Calculated properties

an O vacancy with added H near the interface of amorphous ZrO2 on amorphous SiO2, 1.2 Å into the amorphous ZrO2 from interface 1 by HISS (remark: one site in one model; shallow levels aren't counted; the passivant doesn't stay bonded at the defect; includes a wider rearrangement of the stack; its depth differs with its charge) -> stable charge state at the VBM of amorphous ZrO₂ 3 e, equilibrium charge state at EF = EC in a-ZrO₂ 1 e